DFT results

Compound; Space group; Case; Theory; Result
tetragonal CuNb2; P4/mmm; same cell size and shape as Ga2Cu; DFT (PBEsol); "mean NN distance 2.503 Å; average distance from the Nb site to its 4 nearest neighbors 2.503 Å"
orthorhombic VTiSi2; Pmmm; under +2.4% shear between [100] and [010]; r2SCAN meta-GGA; "mean NN distance 2.518 Å; min. V–1NN distance 2.518 Å; longest V bond length in the first coordination shell 2.815 Å"
monoclinic NiPd2PtSi4; Pm; +1.5% biaxial strain parallel to (001), zero out-of-plane strain; DFT (PBE); "mean NN distance 2.409 Å; min. Ni–1NN distance 2.376 Å; longest Ni bond length in the first coordination shell 2.537 Å"
MoWN2; P4/mmm; on the lattice of ZrWN2; DFT (PBEsol); "mean NN distance 2.207 Å; average distance from the Mo site to its 6 nearest neighbors 2.207 Å"